DFT results

AM05 predicts that Fe<sub>15</sub>Mn (space group Pm-3m) has a net magnetic moment μ of 2.08 μ_B/atom.